{"formula": "W", "sg": "Im-3m", "case": "(111) surface, 15.6 Å film", "experiment": "work function = 4.3 eV (single crystal, (111) face, thermionic emission)", "xc": "RPBE", "WF [eV]": 4.0}
{"formula": "trigonal SnO2 (tin(IV) oxide)", "sg": "P3121, #152", "case": "(0001) surface, t_film = 8.3 Å", "xc": "DFT-LDA", "surface formation energy [J m-2]": 0.9}
{"formula": "monoclinic IrWO5", "sg": "Pm, #6", "xc": "r2SCAN meta-GGA", "electronic density of states near the Fermi level (within about 0.4 eV) [states/eV per atom]": 0.263, "largest atomic spin magnetic moment [μ_B]": 0.001}
{"formula": "trigonal ordered HgSe0.5Te0.5", "sg": "P3m1, #156", "case": "(11-20) surface, t_film = 8.8 Å", "xc": "RPBE+D3(BJ)", "electron affinity [eV]": 3.9}
{"formula": "hexagonal TaN (tantalum(III) nitride)", "sg": "P-6m2, #187", "case": "(11-20) surface, t_film = 7.3 Å", "xc": "PET-OMAD-S (machine-learned potential)", "surface formation energy [J m-2]": 3.1}
{"formula": "trigonal Na3Sc3Ag6As4P2", "sg": "P321, #150", "xc": "PET-MAD-S 1.6 (machine-learned potential)", "G_VRH [GPa]": 31.27, "modulus of elasticity (Hill average) [GPa]": 80.36, "highest zone-center phonon frequency of the computed cell [1/cm]": 268.4, "alloy formation enthalpy from the P-62m parent compounds NaScAg2As2 and NaScAg2P2 [meV per atom]": -0.204, "Poisson's ratio (Voigt–Reuss–Hill average)": 0.285, "isotropic aggregate V_P [km s⁻¹]": 4.235}
{"formula": "orthorhombic TaWGe2Si2", "sg": "Amm2, #38", "xc": "r2SCAN meta-GGA", "remark": "doubtful: it includes the strain energy of another functional's geometry", "formation enthalpy [eV per atom]": -0.2}
{"formula": "Mg3Sn", "sg": "Pm-3m", "case": "neutral Sn-on-Mg antisite, 32-atom cell, Sn-rich", "xc": "r2SCAN meta-GGA", "remark": "doubtful", "E_f [eV]": 0.0}